Simulation summary

With PBE+D3(BJ), we obtain for a 2D sheet of TlGaSeTe an E_form of -0.13 eV atom⁻¹.
Calculations on Sn4S2SeTe (Pm) with PET-OMat-S (machine-learned potential) yield an E_form of -0.39 eV atom⁻¹.
With DFT (PBEsol), we obtain for CdZnSeS (R3m) an E_form of -0.61 eV atom⁻¹.
With r2SCAN meta-GGA, we obtain for MoWGe2Si2 (Amm2) (1:1 superlattice) (remark: doubtful: it includes the strain energy of another functional's geometry) an E_form of -0.17 eV atom⁻¹.
With DFT-LDA, we obtain for Al2PSb (R3m) an E_form of -0.34 eV atom⁻¹.
Calculations on CsTaS3 (P63mc) with PET-OMat-S (machine-learned potential) yield an E_form of -1.17 eV atom⁻¹.
With rSCAN, we obtain for Fe6NiPt (P4/mmm) (1:1 superlattice) (remark: doubtful: it includes the strain energy of another functional's geometry) an E_form of -0.09 eV atom⁻¹.
Calculations on ZrWGe2Si2 (Amm2) with DFT (PBE) yield an E_form of -0.21 eV atom⁻¹.
With r2SCAN+D4, we obtain for a 2D sheet of Sb2Se2Te (remark: doubtful: it includes the strain energy of another functional's geometry) an E_form of -0.18 eV atom⁻¹.
With PET-OMAD-S (machine-learned potential), we obtain for BaAuBi (P63/mmc) an E_form of -0.77 eV atom⁻¹.
Calculations on Hf2Zr2H7O (Cmm2) (1:1 superlattice) with DFT (PBEsol) (remark: doubtful: it includes the strain energy of another functional's geometry) yield an E_form of -0.95 eV atom⁻¹.
With PBE+D4, we obtain for a 2D sheet of MgCl2 an E_form of -2.00 eV atom⁻¹.
Calculations on AuSn2Sb2 (Aea2) (1:1 superlattice) with DFT (PBE) yield an E_form of 0.01 eV atom⁻¹.
With PET-MAD-S 1.6 (machine-learned potential), we obtain for In4AsPSb2 (P222) (3:3 superlattice) an E_form of -0.27 eV atom⁻¹.
With MACE-MPA-0 (machine-learned potential), we obtain for Mn3Cu3Sn2 (P-3m1) (2 + 2 superlattice) an E_form of 0.07 eV atom⁻¹.
With DFT-LDA, we obtain for Al2AsPS4Se4 (P-4) (2:2 superlattice) (remark: doubtful: it includes the strain energy of another functional's geometry) an E_form of -0.45 eV atom⁻¹.
With DFT-LDA, we obtain for HfZrCN (P3m1) (1 + 1 superlattice) an E_form of -1.44 eV atom⁻¹.
Calculations on Cd3HgSe2Te2 (P3m1) with r2SCAN meta-GGA (remark: doubtful: it includes the strain energy of another functional's geometry) yield an E_form of -0.53 eV atom⁻¹.
With DFT (PBE), we obtain for K2AgP (Cmcm) an E_form of -0.37 eV atom⁻¹.
Calculations on Ti2AlSb (Pmmm) with DFT-LDA yield an E_form of -0.34 eV atom⁻¹.
Calculations on InI (Cmcm) with PET-OMat-S+D3(BJ) (machine-learned potential) yield an E_form of -0.70 eV atom⁻¹. When it is measured, the formation enthalpy is -116.3 kJ/mol (298 K).
Calculations on MnAlSi (P4/nmm) with rSCAN (remark: doubtful: it includes the strain energy of another functional's geometry) yield an E_form of -0.30 eV atom⁻¹.
With r2SCAN meta-GGA, we obtain for Nb2Ta2S3Te3Se2 (P3m1) (remark: doubtful: it includes the strain energy of another functional's geometry) an E_form of -0.82 eV atom⁻¹.
With SCAN, we obtain for Mn3Fe3Ge2 (P-6m2) (remark: doubtful: it includes the strain energy of another functional's geometry) an E_form of -0.03 eV atom⁻¹.
Calculations on AlInGa2Sb4 (P-4m2) (1:1 superlattice) with revPBE+D3(BJ) (remark: doubtful: it includes the strain energy of another functional's geometry) yield an E_form of -0.03 eV atom⁻¹.
With r2SCAN meta-GGA, we obtain for TiWO4 (Cmmm) (1:1 superlattice) (remark: doubtful: it includes the strain energy of another functional's geometry) an E_form of -2.62 eV atom⁻¹.
Calculations on TaNbCS (Imm2) with DFT (PBE) yield an E_form of -0.68 eV atom⁻¹.
Calculations on Ag2InGaSe4 (I-4) (1:1 superlattice) with DFT (PBE) (remark: doubtful: it includes the strain energy of another functional's geometry) yield an E_form of -0.44 eV atom⁻¹.
Calculations on AgCuAl (I4mm) with DFT-LDA (remark: doubtful: it includes the strain energy of another functional's geometry) yield an E_form of -0.11 eV atom⁻¹.
Calculations on WSiC2 (P63mc) with r2SCAN meta-GGA (remark: doubtful: it includes the strain energy of another functional's geometry) yield an E_form of 0.25 eV atom⁻¹.
Calculations on Fe4PdPtNi2 (P4/mmm) (1:1 superlattice) with PET-OMat-S (machine-learned potential) yield an E_form of -0.11 eV atom⁻¹.
Calculations on ZrTi2VGe4 (Pmmm) with r2SCAN+rVV10 (remark: doubtful: it includes the strain energy of another functional's geometry) yield an E_form of -0.41 eV atom⁻¹.